Calculated properties

## Rh3Sb2As2 in No. 14
DFT-r2SCAN results
real part of the dielectric function at 633 nm: 5.3
imaginary part of the dielectric function at 633 nm: 21

## GaPt4Ba2Sb3 in No. 115
DFT-r2SCAN results
real part of the dielectric function at 633 nm: -3.3
imaginary part of the dielectric function at 633 nm: 14

## PbAu2Y2 in No. 136
DFT-r2SCAN results
real part of the dielectric function at 633 nm: -6.5
imaginary part of the dielectric function at 633 nm: 24

## Ga4CuPt3Sr2 in No. 115
DFT-r2SCAN results
real part of the dielectric function at 633 nm: -10
imaginary part of the dielectric function at 633 nm: 14

## Au4ZrSc3 in No. 166
DFT-r2SCAN results
real part of the dielectric function at 633 nm: -3.5
imaginary part of the dielectric function at 633 nm: 6.7

## Al3Ga8Zn2 in No. 65
DFT-r2SCAN results
real part of the dielectric function at 633 nm: -44
imaginary part of the dielectric function at 633 nm: 29

## CuPt6Mg in No. 225
DFT-r2SCAN results
real part of the dielectric function at 633 nm: -18
imaginary part of the dielectric function at 633 nm: 21

## Nb5TaC6 in No. 12
DFT-r2SCAN results
real part of the dielectric function at 633 nm: -3.3
imaginary part of the dielectric function at 633 nm: 9.6